Crystal & Symmetry & System & Theory & Remark & Result \\
\hline
Pt3TeS3Se2 & P3m1 & Sb substituting for S (site 1 of 3), 1 in 12 & DFT (LDA) & - & density of states within about 0.4 eV of the Fermi level 0.270 states/eV per atom \\
Al2AgCuCo & Cmcm & - & DFT (LDA) & doubtful: it includes the strain energy of another functional's geometry & formation energy 0.16 eV/atom \\